DFT results

compound; space group; case; theory; remark; result
MgPd2As; Pnma; -; r2SCAN; -; "a 6.659 Å; b-axis length 7.120 Å; unit-cell parameter c 5.616 Å"
Nb3Ru5Co2Ag2; #6; neutral interstitial C (C_i), 24-atom cell, from the pure elements; HSE06; doubtful: it includes the strain energy of another functional's geometry; defect formation enthalpy ΔHf 1.21 eV
AgCu9; #123; -; PET-OMAD-S (machine-learned potential); without LO-TO splitting; highest-frequency Γ mode without LO–TO splitting 250 cm^-1
Ti3Nb3Ge4; #5; substitutional Sb impurity at the Ge site (Sb_Ge) (site 2 of 3), 1 in 12; r2SCAN; -; substitutional energy 1.30 eV
Ba2CuP2O8; C2/m; (001) surface, 13.2 Å film; r2SCAN; not the ground state; electron affinity χ 4.04 eV
NbMo2CrC2; #156; -; r2SCAN; -; "a 3.029 Å; unit-cell parameter c 9.219 Å"
Ti2SiMoC4; #156; -; LDA; -; DOS within ~0.4 eV of EF 0.399 states/eV per atom
ZrNi2Si2; #139; substitutional Al impurity at the Ni site (Al_Ni), 1 in 10; mBEEF; -; DOS within ~0.4 eV of EF 0.449 states/eV per atom
Ta3Nb8; #12; (001) surface, 12.4 Å film; SOGGA; doubtful: it includes the strain energy of another functional's geometry; surface energy per unit area 2.88 J m-2
MnCo4Al5; #123; (110) surface, 8.0 Å film; r2SCAN; -; magnetic moment 0.53 μB/atom
Ti5Pt5Ge3Si2; #44; neutral missing Pt atom (V_Pt) (site 2 of 3), 30-atom cell, from the pure elements; r2SCAN-L; doubtful: it includes the strain energy of another functional's geometry; defect formation enthalpy ΔHf 3.03 eV
ZrNbSb; #139; -; PET-OMAD-S (machine-learned potential); -; "G_VRH 33.84 GPa; E_VRH 93.36 GPa; elastic constant C11 142.1 GPa; elastic constant C12 130.8 GPa; elastic constant C13 99.25 GPa; elastic constant C33 227.8 GPa"
MgZrO3; #161; -; HSE06; -; atomic volume 11.4 Å³/atom
NiAl2; I4/mmm; (100) surface, 6.0 Å film; r2SCAN; -; "mean nearest-neighbour distance 2.383 Å; slab thickness between the outermost nuclei 4.582 Å; minimum nearest-neighbour distance 2.320 Å"
L12 TiPt3; Pm-3m; Cd substituting for Ti, 1 in 8; r2SCAN; doubtful; substitutional energy 1.52 eV
HfSb2; #140; -; PBEsol; without LO-TO splitting; highest-frequency Γ mode without LO–TO splitting 204 cm^-1